Computed values

[r2SCAN+rVV10] C13H13O5PW [P-1]: average net Bader charge per W atom = 1.54 e, average net Bader charge per H atom = 0.03 e, average net Bader charge per C atom = 0.21 e, average net Bader charge per P atom = 1.34 e, average net Bader charge per O atom = -1.20 e
[DFT (r2SCAN)] B2 Bi1 Ti5 [I4/mcm]: average net Bader charge per Ti atom = 1.12 e, average net Bader charge per B atom = -1.89 e, average net Bader charge per Bi atom = -1.83 e